We ran r2SCAN meta-GGA on MgPtCuTl [F-43m] and found that its softest optical mode frequency at q = 0 (negative if unstable) is 71.89 cm-1.

We ran HSE06 hybrid DFT on Co2FePb [Fm-3m] and found that its net magnetization is 1.59 Bohr magnetons per atom.